{"compound": "Zr5IrSb3", "space_group": "P63/mcm, hexagonal", "method": "DFT (r2SCAN)", "density [g/cm3]": 8.75, "decomposition energy (negative if stable) [meV per atom]": 26, "E_coh [eV/atom]": 5.64, "density of states at the Fermi level [per eV per atom]": 0.82}
{"compound": "Nb3Pd4Sb4", "space_group": "P-43m, cubic", "method": "DFT (PBE)", "density [g/cm3]": 8.10, "decomposition energy (negative if stable) [meV per atom]": 225, "E_coh [eV/atom]": 4.40, "density of states at the Fermi level [per eV per atom]": 0.99}
{"compound": "Sr2NiIrO6", "space_group": "C2/m", "method": "r2SCAN+U", "density [g/cm3]": 7.12, "decomposition energy (negative if stable) [meV per atom]": -39}
{"compound": "PdSnF6", "space_group": "R-3, rhombohedral", "method": "DFT (r2SCAN)", "density [g/cm3]": 5.00, "decomposition energy (negative if stable) [meV per atom]": -59, "E_coh [eV/atom]": 3.81}